Simulation summary

Compound	Symmetry	Case	Theory	Energy relative to the unstrained structure [meV atom⁻¹]	Shear stress τ [GPa]
MgCd₂Te₃	No. 5	strained +4.5% in shear between [100] and [010]	PET-MAD-S 1.6 (machine-learned potential)	3.327	0.753